Simulation summary

hexagonal Zr4SiC3 [P63/mmc] by r2SCAN -> phonon-limited resistivity at 300 K along the most conductive direction (r2SCAN) 28.11 micro-ohm cm
tetragonal KBaCu2Te4 [I4mm] by r²SCAN+rVV10 -> ΔEf -0.82 eV per atom